{"formula": "ZrB₂/o-Hf₀.₅Zr₀.₅O₂/ZrB₂ stack in short circuit ((001)-oriented Pca2_1 film, B-terminated (0001) electrodes)", "case": "8 cation planes thick, ordered alloy, AlB2-type ZrB2 strained to fit the film, abrupt single-domain model, polarization counted from cubic fluorite, at the interface that the polarization points away from", "xc": "r2SCAN+rVV10", "remark": "not checked against measurements", "number of contacts from film Zr to electrode B, normalized by interface area [per nm²]": 12.6, "minimum distance between Zr in the film and B in the electrode [Å]": 2.45, "mean interfacial bond length between film Zr and electrode B [Å]": 2.77, "contact density N/A for Zr(film)–Zr(electrode) pairs [per nm²]": 1.3, "shortest interatomic distance between zirconium in the film and zirconium in the electrode [Å]": 4.15, "average Zr(film)–Zr(electrode) contact distance [Å]": 4.15}